Computed values

- CV2 in P-3m1, +1% (11-20) biaxial strain: AM05 density of states within about 0.2 eV of the Fermi level 0.521 states/eV per atom, mean Fermi velocity 2.108 10⁵ m/s
- SrAuCdGe2 in I-4m2: GGA-PBEsol density of states within about 0.2 eV of the Fermi level 0.230 states/eV per atom
- MnAg2BaS4 in I222: GGA-PBEsol density of states within about 0.2 eV of the Fermi level 0.372 states/eV per atom, spin polarisation near the Fermi level 86.33 %, largest spin moment on one atom 2.853 μB
- CrNb3RuN5 in Imm2: WC density of states within about 0.2 eV of the Fermi level 0.451 states/eV per atom, spin polarisation near the Fermi level 17.33 %, largest spin moment on one atom 2.745 μB
- AuCuSc4Hf2 in Pmmm: r²SCAN density of states within about 0.2 eV of the Fermi level 1.006 states/eV per atom
- AgPd5Se in P4/mmm: HSE density of states within about 0.2 eV of the Fermi level 0.332 states/eV per atom
- Ge3C2 in I-4m2: r²SCAN (remark: doubtful) density of states within about 0.2 eV of the Fermi level 0.308 states/eV per atom
- D0a Ni3Mo, +2.4% (001) biaxial strain: GGA-PBEsol density of states within about 0.2 eV of the Fermi level 0.867 states/eV per atom, energy relative to the unstrained cell 17.45 meV/atom, mean in-plane stress, positive in tension 9.790 GPa
- InCuNi in Imma, at a pressure of 4.5 GPa: r²SCAN density of states within about 0.2 eV of the Fermi level 0.473 states/eV per atom
- NbTi2Hf2N5 in R-3m, -1.2% (0001) biaxial strain: GGA-PBEsol density of states within about 0.2 eV of the Fermi level 0.343 states/eV per atom, energy relative to the unstrained cell 4.839 meV/atom, mean in-plane stress, positive in tension -6.164 GPa
- WIrNi4 in F-43m, -1.5% biaxial strain in the (001) plane, other dimensions held: optB88-vdW density of states within about 0.2 eV of the Fermi level 1.012 states/eV per atom
- PrRbSe2 in R-3m: r²SCAN (remark: doubtful) density of states within about 0.2 eV of the Fermi level 0.820 states/eV per atom
- Pt2SnS2Se4 in P3m1, -1.2% [1-100] uniaxial strain: r2SCAN+D3(BJ) (remark: doubtful: the average over energy may be far from the value at the Fermi level itself, and can even change the other way) density of states within about 0.2 eV of the Fermi level 0.086 states/eV per atom
- Al4Ag in R-3m, -2.4% [1-100] uniaxial strain: LDA density of states within about 0.2 eV of the Fermi level 0.311 states/eV per atom
- PbGeSi in P-3m1, -1.2% biaxial strain in the (0001) plane: GGA-PBEsol density of states within about 0.2 eV of the Fermi level 0.550 states/eV per atom, mean in-plane stress, positive in tension -0.070 GPa
- Al4Pd2CaSrSi2 in C2, -2.4% (100) biaxial strain: r2SCAN+rVV10+SOC density of states within about 0.2 eV of the Fermi level 0.260 states/eV per atom